Simulation summary

1. triclinic SnPbS₂ (space group P1̄), neutral vacancy on the Pb sublattice, 32-atom cell, from the pure elements: LDA (remark: doubtful: it includes the strain energy of another functional's geometry) energy of formation 1.6 eV
2. trigonal calcium nitride chloride (Ca₂NCl) (space group P3̄m1): PBE computed minimum direct band gap 2.288 eV
3. LiCuIn2Te4 (space group I-4), neutral Li-on-Cu antisite, under +2% of biaxial strain in the (001) plane, 32-atom cell: PBEsol average outward displacement of the defect's nearest neighbors 0.124 Å, maximum change in position of a host atom 0.126 Å
4. orthorhombic Ca₂Sr₂SiGe (100) (space group Pmn2₁), 9.8 Å film: PBEsol E_surf 0.8 J/m2